When a neutral Ta vacancy (site 4 of 4) in Hf3Ta4NbC8 (space group Cm) (48-atom cell, from the pure elements) is calculated with r2SCAN meta-GGA, the formation energy E_f is 4.4 eV. When a neutral Al-on-Pd antisite (site 3 of 4) in Zr2Pd9Al (space group P4/mmm) (24-atom cell, from the pure elements) is calculated with DFT (PBEsol), the formation energy E_f is 1.0 eV. We ran HSE06 hybrid DFT on a neutral vacancy on the aluminum sublattice (site 2 of 4) in Al4RuTaTi2 (space group No. 25) (32-site supercell, all Δμ = 0 relative to the elemental phases) (remark: doubtful: it includes the strain energy of another functional's geometry) and found that its formation energy E_f is 3.1 eV. When a neutral Y vacancy (site 2 of 2) in Y3Ni7Ge4 (space group C2/m) (28-atom cell, from the pure elements) is calculated with HSE06 hybrid DFT (remark: doubtful: it includes the strain energy of another functional's geometry), the formation energy E_f is 4.2 eV. We ran r2SCAN meta-GGA on a neutral Sr vacancy in SrAg2Si2 (space group I4/mmm) (25-atom cell, from the pure elements) and found that its formation energy E_f is 4.0 eV. We ran HSE06 hybrid DFT on a neutral vacancy on the barium sublattice in Bi5GaBa2 (space group No. 107) (32-site supercell, all Δμ = 0 relative to the elemental phases) (remark: doubtful: it includes the strain energy of another functional's geometry) and found that its formation energy E_f is 2.5 eV. When a neutral B-on-C antisite in NpB2C (space group R-3m) (24-atom cell, from the pure elements) is calculated with r2SCAN meta-GGA (remark: doubtful: it includes the strain energy of another functional's geometry), the formation energy E_f is 0.7 eV. When a neutral P vacancy (site 2 of 3) in Ga8P3As5 (space group R3m) (48-atom cell, from the pure elements) is calculated with HSE06 hybrid DFT (remark: doubtful: it includes the strain energy of another functional's geometry), the formation energy E_f is 3.8 eV. We ran HSE06 hybrid DFT on a neutral indium antisite on the antimony site in In4P3Sb (space group No. 25) (32-site supercell, all Δμ = 0 relative to the elemental phases) (remark: doubtful: it includes the strain energy of another functional's geometry) and found that its formation energy E_f is 1.7 eV. When a neutral Nb vacancy in Nb2MoRu (space group P4/mmm) (32-atom cell, from the pure elements) is calculated with DFT (PBEsol), the formation energy E_f is 3.7 eV. We ran DFT (PBEsol) on a neutral chromium antisite on the gallium site in Al2GaCr (space group No. 139) (32-site supercell, all Δμ = 0 relative to the elemental phases) and found that its formation energy E_f is 1.0 eV. When a neutral vacancy on the aluminum sublattice (site 5 of 5) in Al7AgLa2 (space group No. 115) (30-site supercell, all Δμ = 0 relative to the elemental phases) is calculated with DFT (PBEsol), the formation energy E_f is 0.7 eV. We ran HSE06 hybrid DFT on a neutral Cd vacancy in BeCdSe2 (space group P-4m2) (32-atom cell, from the pure elements) (remark: doubtful: it includes the strain energy of another functional's geometry) and found that its formation energy E_f is 3.2 eV. We ran r2SCAN+rVV10 on neutral interstitial oxygen in PtSn2TiSe8 (space group No. 156) (36-site supercell, all Δμ = 0 relative to the elemental phases) and found that its formation energy E_f is -0.5 eV. When a neutral hafnium antisite on the aluminum site (site 1 of 4) in Al8WHf3 (space group No. 8) (36-site supercell, all Δμ = 0 relative to the elemental phases) is calculated with DFT (PBEsol), the formation energy E_f is 1.1 eV. We ran HSE06 hybrid DFT on a neutral niobium antisite on the tungsten site in WNb4C2N3 (space group No. 187) (40-site supercell, all Δμ = 0 relative to the elemental phases) (remark: doubtful: it includes the strain energy of another functional's geometry) and found that its formation energy E_f is -2.2 eV.